At the r2SCAN level, Ir₃Na₂O₈ (C2/m) shows a crystal density of 7.30 g cm⁻³ and a cohesive energy of the solid of 4.65 eV/atom. According to r2SCAN, AuCaC₄ (Pmma) has a net magnetization of 0.00 μB/atom.